First-principles data

gaseous RuBr3, name: ruthenium tribromide
functional: ωB97X-D3(BJ)
Hirshfeld charge of the ruthenium atom: 0.40 e
least positive bromine partial atomic charge (Hirshfeld): -0.16 e
highest net charge on an individual bromine atom from Hirshfeld population analysis: -0.08 e
spin population (Hirshfeld) of the ruthenium atom: 2.32
minimum Hirshfeld atomic spin population ρ_s(Br): 0.22
highest bromine atomic spin population (Hirshfeld): 0.23

gaseous Ru(C2Me2)(CO)4⁺, doublet, cation of: (2-butyne)tetracarbonylruthenium
functional: ωB97X-D3(BJ)
Hirshfeld charge of the ruthenium atom: 0.32 e
Hirshfeld charge on the 2-butyne ligand: 0.28 e
min. signed Hirshfeld charge on one CO ligand: 0.08 e
most positive carbonyl ligand charge (Hirshfeld): 0.12 e
spin population (Hirshfeld) of the ruthenium atom: 0.64
Hirshfeld spin population on the 2-butyne ligand: 0.09

gaseous RuCl(NH2)⁻, quartet, anion of: amidochlororuthenium
functional: ωB97X-D3(BJ)
Hirshfeld charge of the ruthenium atom: -0.10 e
Hirshfeld charge of the chlorine atom: -0.50 e
Hirshfeld charge of the amido ligand: -0.40 e
spin population (Hirshfeld) of the ruthenium atom: 2.73
spin population (Hirshfeld) of the chlorine atom: 0.12
Hirshfeld-integrated spin density on the amide (NH2) ligand: 0.15

gaseous Ru(CO)4, name: tetracarbonylruthenium
functional: ωB97X-D3(BJ)
Hirshfeld charge of the ruthenium atom: 0.16 e
min. signed Hirshfeld charge on one CO ligand: -0.08 e
most positive carbonyl ligand charge (Hirshfeld): 0.00 e

gaseous Ru(OH)⁺, quintet, cation of: hydroxoruthenium
functional: ωB97X-D3(BJ)
Hirshfeld charge of the ruthenium atom: 1.03 e
Hirshfeld charge on the OH ligand: -0.03 e
spin population (Hirshfeld) of the ruthenium atom: 3.50
integrated spin density on the OH ligand (Hirshfeld partitioning): 0.50

gaseous Ru(dmpd)2⁻, doublet, rearranged, anion of: bis(2,4-dimethylpentadienyl)ruthenium
functional: ωB97X-D3(BJ)
remark: the ion is at best metastable
Hirshfeld charge of the ruthenium atom: 0.33 e
spin population (Hirshfeld) of the ruthenium atom: 0.75

gaseous Ru(acac)(cod)⁺, triplet, cation of: (acetylacetonato)(1,5-cyclooctadiene)ruthenium
functional: ωB97X-D3(BJ)
Hirshfeld charge of the ruthenium atom: 0.64 e
Hirshfeld charge of the acetylacetonate ligand: 0.01 e
Hirshfeld charge on the 1,5-cyclooctadiene ligand: 0.35 e
spin population (Hirshfeld) of the ruthenium atom: 1.82
Hirshfeld spin population on the acetylacetonato ligand: 0.13
Hirshfeld spin population on the 1,5-cyclooctadiene ligand: 0.05

gaseous Ru(cod)(CO)2⁻, doublet, anion of: dicarbonyl(1,5-cyclooctadiene)ruthenium
functional: ωB97X-D3(BJ)
Hirshfeld charge of the ruthenium atom: 0.22 e
Hirshfeld charge on the 1,5-cyclooctadiene ligand: -0.67 e
min. signed Hirshfeld charge on one CO ligand: -0.28 e
most positive carbonyl ligand charge (Hirshfeld): -0.27 e
spin population (Hirshfeld) of the ruthenium atom: 0.25
Hirshfeld spin population on the 1,5-cyclooctadiene ligand: 0.31

gaseous RuI4⁻, sextet, anion of: ruthenium tetraiodide
functional: ωB97X-D3(BJ)
remark: a ground state's spin is unsure
Hirshfeld charge of the ruthenium atom: 0.30 e
Hirshfeld charge per I atom: -0.32 e
spin population (Hirshfeld) of the ruthenium atom: 3.40
Hirshfeld spin population on each I atom: 0.40

gaseous Ru(CO)3(NMe3)⁻, doublet, anion of: tricarbonyl(trimethylamine)ruthenium
functional: ωB97X-D3(BJ)
Hirshfeld charge of the ruthenium atom: 0.06 e
min. signed Hirshfeld charge on one CO ligand: -0.38 e
most positive carbonyl ligand charge (Hirshfeld): -0.35 e
Hirshfeld charge on the trimethylamine ligand: 0.04 e
spin population (Hirshfeld) of the ruthenium atom: 0.44
lowest CO ligand spin population (Hirshfeld): 0.11

gaseous RuOI2⁺, doublet, cation of: diiodooxoruthenium
functional: ωB97X-D3(BJ)
Hirshfeld charge of the ruthenium atom: 0.55 e
Hirshfeld charge of the oxygen atom: -0.08 e
Hirshfeld charge per I atom: 0.27 e
spin population (Hirshfeld) of the ruthenium atom: 0.37
spin population (Hirshfeld) of the oxygen atom: -0.12
Hirshfeld spin population on each I atom: 0.38

gaseous RuCpH(CO)2⁺, doublet, cation of: dicarbonyl(cyclopentadienyl)hydridoruthenium
functional: ωB97X-D3(BJ)
Hirshfeld charge of the ruthenium atom: 0.41 e
cyclopentadienyl Hirshfeld charge q(Cp): 0.37 e
q_Hirshfeld(terminal H on central Ru): -0.01 e
Hirshfeld partial charge on each coordinated CO: 0.11 e
spin population (Hirshfeld) of the ruthenium atom: 0.62
Hirshfeld α − β electron population of the cyclopentadienyl ligand: 0.21

gaseous RuH(CO)⁻, triplet, anion of: carbonylhydridoruthenium
functional: ωB97X-D3(BJ)
remark: a ground state's spin is unsure
Hirshfeld charge of the ruthenium atom: -0.23 e
Hirshfeld charge of the hydrogen atom: -0.32 e
total Hirshfeld charge of the carbon monoxide ligand: -0.45 e
spin population (Hirshfeld) of the ruthenium atom: 2.15
spin population (Hirshfeld) of the hydrogen atom: 0.00
Hirshfeld spin population on the carbonyl ligand: -0.15

gaseous RuBr(CO)3, name: bromotricarbonylruthenium
functional: ωB97X-D3(BJ)
Hirshfeld charge of the ruthenium atom: 0.30 e
Hirshfeld charge of the bromine atom: -0.32 e
min. signed Hirshfeld charge on one CO ligand: -0.07 e
most positive carbonyl ligand charge (Hirshfeld): 0.04 e
spin population (Hirshfeld) of the ruthenium atom: 0.98
spin population (Hirshfeld) of the bromine atom: 0.00

gaseous RuI4⁺, doublet, cation of: ruthenium tetraiodide
functional: ωB97X-D3(BJ)
Hirshfeld charge of the ruthenium atom: 0.29 e
Hirshfeld charge per I atom: 0.18 e
spin population (Hirshfeld) of the ruthenium atom: 0.58
Hirshfeld spin population on each I atom: 0.10

gaseous RuCp(CO)⁻, triplet, anion of: carbonyl(cyclopentadienyl)ruthenium
functional: ωB97X-D3(BJ)
Hirshfeld charge of the ruthenium atom: -0.01 e
cyclopentadienyl Hirshfeld charge q(Cp): -0.56 e
total Hirshfeld charge of the carbon monoxide ligand: -0.44 e
spin population (Hirshfeld) of the ruthenium atom: 1.61
Hirshfeld α − β electron population of the cyclopentadienyl ligand: 0.21
Hirshfeld spin population on the carbonyl ligand: 0.18